Calculated properties

alpha-quartz GeO2 (space group No. 154) / LDA / formation energy per atom: -1.86 eV/atom [measured: formation enthalpy -132.2 kcal/mol (hexagonal, 298 K)]
BaSr2Sn3O9 (space group P4/mmm) / HSE06 / calculated band gap: 2.83 eV
CaCdAsBr (space group Pmm2), at 1 GPa / r2SCAN / V/N: 33.1 Å^3/atom
ordered MoS1.5Se0.5 (space group No. 156), +3.6% [11-20] uniaxial strain / PBE+D3(BJ) / V/N: 18.2 Å^3/atom
SrZnOsO4 (space group No. 107), pressurized to 6 GPa / PBEsol / V/N: 12.3 Å^3/atom
ordered Sn0.5Ge0.5 (space group No. 164) / GFN1-xTB (tight binding) / V/N: 28.3 Å^3/atom
Cd3Pb (space group No. 166) / MACE-MPA-0 (machine-learned potential) / V/N: 26.0 Å^3/atom
GeSi3C4 (space group P3m1) / PET-OMat-S+D3(BJ) (machine-learned potential) / bulk modulus B: 208 GPa